DFT results

We ran DFT (PBEsol) on Ti2CoAl3 (P4mm) and found that its c33 is 140.8 GPa, its c44 is 64.90 GPa, its Voigt-Reuss-Hill Poisson ratio ν_VRH is 0.340, its longitudinal wave velocity of the polycrystalline aggregate is 6.460 km/s, its polycrystalline shear wave velocity is 3.184 km/s and its elastic Debye temperature θD is 437.0 K. When Cs2CdCl2F2 (I4/mmm) is calculated with PBE+D3(BJ), the c33 is 69.73 GPa, the c44 is 5.41 GPa, the highest Gamma-point phonon wavenumber of the calculated cell is 364.1 cm-1, the Voigt-Reuss-Hill Poisson ratio ν_VRH is 0.349, the longitudinal wave velocity of the polycrystalline aggregate is 3.154 km/s and the polycrystalline shear wave velocity is 1.520 km/s. We ran DFT (PBE) on PbSnSTe (R3m) and found that its c33 is 39.61 GPa, its c44 is 3.26 GPa and its Voigt-Reuss-Hill Poisson ratio ν_VRH is 0.377. We ran DFT (PBE) on ordered Mg0.5Zn0.5F2 (P-42_1m) and found that its c33 is 180.3 GPa, its c44 is 40.66 GPa, its Voigt-Reuss-Hill Poisson ratio ν_VRH is 0.313, its longitudinal wave velocity of the polycrystalline aggregate is 6.228 km/s, its polycrystalline shear wave velocity is 3.249 km/s and its elastic Debye temperature θD is 475.8 K. We ran DFT (PBEsol) on HgZn2Te3 (P3m1) and found that its c33 is 84.93 GPa and its c44 is 17.34 GPa. We ran DFT (PBEsol) on TaNbC (P3m1) and found that its c33 is 483.6 GPa, its c44 is 106.7 GPa and its Voigt-Reuss-Hill Poisson ratio ν_VRH is 0.284. We ran DFT (PBE) on Al4PAs2Sb (P-42m) and found that its c33 is 100.1 GPa, its c44 is 48.26 GPa, its highest Gamma-point phonon wavenumber of the calculated cell is 382.7 cm-1, its Voigt-Reuss-Hill Poisson ratio ν_VRH is 0.256, its empirically predicted hardness HV is 5.704 GPa and its longitudinal wave velocity of the polycrystalline aggregate is 5.742 km/s. When SrZrO2 (R3m) is calculated with DFT (PBEsol), the c33 is 99.38 GPa, the c44 is 30.16 GPa, the Voigt-Reuss-Hill Poisson ratio ν_VRH is 0.299, the longitudinal wave velocity of the polycrystalline aggregate is 5.100 km/s, the polycrystalline shear wave velocity is 2.729 km/s and the elastic Debye temperature θD is 342.0 K.